With r2SCAN, we obtain for Cd diffusion by exchange with a vacancy in palladium silicide (space group P-62m, No. 189) (substituting for Pd, as a complex with a vacant Pd site) a QB(Cd, TS) from Bader charge analysis of 0.51 e, a Cd magnetic moment at the saddle point of 0 Bohr magnetons, a V_rel (saddle point) of 7.2 Å^3, a nearest cadmium-palladium distance at the transition state of 2.61 angstrom and a nearest cadmium-silicon distance at the transition state of 2.72 angstrom.

With r2SCAN, we obtain for a F-for-Te substitution (F_Te) in sphalerite-type cadmium telluride (charge state -1) a 2-atom average of the Cd net atomic charge (Bader) at 2.4 Å from the defect center of 0.79 e, a 2-atom average of the Cd net atomic charge (Bader) at 2.6 Å from the defect center of 0.42 e, a 4-atom average of the Te net atomic charge (Bader) at 4.2 Å from the defect center of -0.60 e, a 2-atom average of the Te net atomic charge (Bader) at 4.3 Å from the defect center of -0.60 e, a 2-atom average of the Te net atomic charge (Bader) at 4.5 Å from the defect center of -0.60 e and a 2-atom average of the Cd net atomic charge (Bader) at 4.9 Å from the defect center of 0.59 e.

Calculations on Cd interstitial migration in zirconium carbide (space group Fm-3m, No. 225) with r2SCAN yield a Bader charge of Cd in the lowest-energy configuration of -0.41 e, a local magnetic moment on Cd in the most stable configuration of 0 Bohr magnetons, a ground-state relaxation volume of 28.3 Å^3, a d_min(Cd-C) in the lowest-energy configuration of 2.51 angstrom and a d_min(Cd-Zr) in the lowest-energy configuration of 2.61 angstrom.

With r2SCAN+rVV10, we obtain for one Cd atom on free-standing monolayer 1H-WSe2 with two neighbouring empty Se columns (where it lands) a net Bader charge of Cd of 0.40 e, an atomic moment of cadmium by Hirshfeld analysis of 0.00 Bohr magnetons, a N↑ − N↓ of 0.0 Bohr magnetons, a shortest Cd–W distance d_min of 2.76 angstrom and a shortest Cd–Se distance d_min of 2.83 angstrom.